Simulation summary

Within PBEsol, neutral V_Cl (2-fold site) in AgKCl3 [#15] (supercell of 30 atoms) (remark: doubtful) is found to have a total spin moment m_s of the cell of 1 Bohr magnetons. A neutral In-on-As antisite (site 2 of 2) in InGaAs2 [C222] (24-atom cell) was studied in WC (remark: doubtful), where its total spin moment m_s of the cell equals 0.144 Bohr magnetons and its largest local magnetic moment (spin contribution) equals 0.040 Bohr magnetons. Within PBEsol, Al substituting for Cd in Cs2CdNiF6 [Fm-3m] (1 in 4) (remark: not the ground state) is found to have a total spin moment m_s of the cell of 7 Bohr magnetons and a largest local magnetic moment (spin contribution) of 1.639 Bohr magnetons. Neutral V_P (site 1 of 3) in Al5InP3Sb3 [#156] (supercell of 48 atoms) was studied in BEEF-vdW (remark: doubtful: the moment doesn't fit the electron count, so bands are partly filled on this k-mesh), where its total spin moment m_s of the cell equals 0.758 Bohr magnetons and its largest local magnetic moment (spin contribution) equals 0.060 Bohr magnetons. Within PBEsol, a neutral Al vacancy in SrAl2As2 [P63/mmc] (40-atom cell) (remark: doubtful: the moment doesn't fit the electron count, so bands are partly filled on this k-mesh) is found to have a total spin moment m_s of the cell of 0.778 Bohr magnetons and a largest local magnetic moment (spin contribution) of 0.043 Bohr magnetons. Within rev-vdW-DF2, Re_Sb (site 2 of 3) in SbTe [#164] (substitution level 1/18) (remark: doubtful) is found to have a total spin moment m_s of the cell of 0.341 Bohr magnetons and a largest local magnetic moment (spin contribution) of 0.157 Bohr magnetons. Within SOGGA11, Sn_Nb in diniobium pentoxide [#2] (substitution level 1/8) is found to have a total spin moment m_s of the cell of 1 Bohr magnetons and a largest local magnetic moment (spin contribution) of 0.642 Bohr magnetons. Bi_Ge in orthorhombic magnesium germanium nitride [#33] (substitution level 1/8) was studied in SCAN+rVV10, where its total spin moment m_s of the cell equals 1 Bohr magnetons and its largest local magnetic moment (spin contribution) equals 0.228 Bohr magnetons. Within r2SCAN+rVV10, a neutral Sc-on-Te antisite (next to 3 Cu and 2 Sc) in CsSc3Cu2Te6 [C2/m] (36-atom cell) (remark: doubtful: the moment doesn't fit the electron count, so bands are partly filled on this k-mesh) is found to have a total spin moment m_s of the cell of 2.467 Bohr magnetons and a largest local magnetic moment (spin contribution) of 0.807 Bohr magnetons. Neutral V_Ti in MnTiO4 [#13] (supercell of 24 atoms) was studied in PBEsol (remark: not the ground state), where its total spin moment m_s of the cell equals 8 Bohr magnetons and its largest local magnetic moment (spin contribution) equals 1.989 Bohr magnetons. Within r²SCAN, Ni_Cu in Cu2SrO4 [#88] (substitution level 1/8) is found to have a total spin moment m_s of the cell of 1 Bohr magnetons and a largest local magnetic moment (spin contribution) of 0.758 Bohr magnetons. Within r²SCAN, Ge_Al (site 3 of 3) in Al3GaIn4P8 [#6] (substitution level 1/6) (remark: doubtful: the moment doesn't fit the electron count, so bands are partly filled on this k-mesh) is found to have a total spin moment m_s of the cell of 0.556 Bohr magnetons and a largest local magnetic moment (spin contribution) of 0.098 Bohr magnetons.